DFT results

PET-OMAD-S (machine-learned potential) predicts that B31 NiSi (+1.2% (100) biaxial strain) has an elastic strain energy of 2.149 meV/atom and an average in-plane stress (σxx + σyy)/2 (tensile > 0) of 2.447 GPa.